compound & symmetry & case & expt. & functional & remark & result \\
\hline
Mo4GeC2Sb & P-6m2 & - & - & PBEsol & - & formation energy -0.08 eV/atom \\
zinc-blende manganese monotelluride & - & on the lattice of MgTe & unstrained MnTe (NiAs type, P63/mmc): ordered moment = 5 μB (for Mn) & r²SCAN & - & highest spin moment of any atom 4.672 Bohr magnetons \\
TiNBr (titanium nitride bromide) & R-3m & -2% uniaxial strain along [11-20] & - & r2SCAN+rVV10 & - & strain energy 2.998 meV atom⁻¹; uniaxial stress (tension positive) -3.013 GPa \\
PtRhTa & P63/mmc & - & - & r²SCAN & - & formation energy -0.61 eV/atom \\
MoZn5 & Cmmm & - & - & HSE06 & without LO-TO splitting & highest-frequency Γ mode without LO–TO splitting 227 cm⁻¹ \\
InTl3Ba4Sb4 & Cm & - & - & LDA & doubtful: it includes the strain energy of another functional's geometry & energy relative to the composition-weighted average of BaTlSb and BaInSb in their P63mc forms 1.091 meV atom⁻¹ \\
AgSrSi3 & I4mm & - & - & r²SCAN & - & a 4.386 angstrom; c lattice constant 10.25 angstrom; ρ 4.712 g/cm³; mean distance to the closest neighbouring atom 2.684 angstrom; shortest Ag–neighbor distance in the first coordination shell 2.557 angstrom; maximum first-shell bond length around silver 2.569 angstrom \\
CsClF6 & R-3 & -0.8% biaxial strain in the (0001) plane & - & r2SCAN+D3(BJ)-ATM & - & mean atomic volume 16.7 Å3/atom \\
AlReSi & I4mm & - & - & PBEsol & - & mean atomic volume 13.5 Å3/atom \\
Ta3Sn2SbO12 & P1 & - & - & HSE06 & - & conduction-band effective mass 0.85 m0 \\
CuAgBa2Sb2 & P-6m2 & on the lattice of Ba2AgCuAs2 & - & MS2 & - & density of states within about 0.2 eV of the Fermi energy 0.165 states/eV per atom \\
AlGaAg2O4 & Pmma & - & - & r2SCAN+D3(BJ)-ATM & - & formation energy -1.81 eV/atom \\